Calculated properties

Bi1 Lu1 O2(11-20) (R-3m), film 3.4 angstroms in thickness by mTASK → ionisation energy 3.52 eV
Cd1 Pb3 S5 Sn1(11-20) (R3m), film 6.1 angstroms in thickness by hybrid DFT (HSE06) → ionisation energy 4.64 eV
Ca2CdAsBi (Cmc21), (100) surface, 4.5 Å film by HISS+SOC → ionisation energy 3.94 eV
Br2 Li1 Rb1(100) (Immm), film 10.7 angstroms in thickness by vdW-DF3-opt2 → ionisation energy 6.04 eV
La2 Li1 O6 Ta1(11-20) (R-3), film 5.7 angstroms in thickness by DFT (PBEsol) → ionisation energy 5.80 eV
F5 Ni1 Y1(110) (C2/c), film 10.1 angstroms in thickness by DFT (r2SCAN) (remark: not the ground state) → ionisation energy 7.75 eV
RbAgF2 (R-3m), (11-20) surface, 12.3 Å film by PBEsol+D3 → ionisation energy 4.95 eV
Au1 I6 Tl1(110) (C2/m), film 12.9 angstroms in thickness by vdW-DF2 → ionisation energy 6.23 eV
Al2 As1 B1 P2(11-20) (P3m1), film 7.4 angstroms in thickness by TPSS → ionisation energy 5.36 eV
Bi1 Cl1 O2 Sr1(010) (P2_1/m), film 6.3 angstroms in thickness by r²SCAN+D4 → ionisation energy 5.35 eV
I1 Sb1 Zn1 (Cmcm), 2D slab, number of layers: 2 by r²SCAN+rVV10 → ionisation energy 4.97 eV
Na4SnSe4 (P-421c), (001) surface, 14.5 Å film by TM → ionisation energy 5.70 eV
Hf4SnS10 (C2/m), sheet, 2 layers by HSE06+D3 → ionisation energy 7.11 eV
Ba2 Br2 C1 N2(010) (C2/m), film 9.2 angstroms in thickness by hybrid DFT (HSE06) → ionisation energy 5.40 eV
ScOCl, Te substituting for Cl in a sheet, 1 in 8 by DFT (r2SCAN) (remark: doubtful) → ionisation energy 6.60 eV
Mo2 S3 Se1 (Pmc2_1), 2D slab, number of layers: 3 by DFT-LDA (remark: doubtful) → ionisation energy 5.84 eV
Hf1 S4 Se2 Sn2 (C2/m), 2D slab, 1 monolayer by HSE12s → ionisation energy 6.71 eV
KAuCdS2 (P2/c), (010) surface, 16.0 Å film by DFT (r2SCAN) → ionisation energy 5.10 eV
In4AlP4Sb (Cm), (11-20) surface, 6.3 Å film by DFT (PBEsol) → ionisation energy 5.10 eV
Ge1 Mg1 Yb1(100) (Pnma), film 14.4 angstroms in thickness by DFT (r2SCAN) (remark: 4f levels left out) → ionisation energy 2.08 eV
As1 Br6 K1 Li2(11-20) (R-3), film 13.4 angstroms in thickness by HSEsol → ionisation energy 7.33 eV
As3 Ga2 In3 P2(010) (Cm), film 4.1 angstroms in thickness by r²SCAN+D3(BJ)-ATM → ionisation energy 5.46 eV
Mg1 S1 Se2 Zn2(100) (Imm2), film 9.9 angstroms in thickness by N12 → ionisation energy 5.62 eV
Ba1 O6 Ta2(110) (C2/m), film 14.3 angstroms in thickness by HISS+SOC → ionisation energy 8.26 eV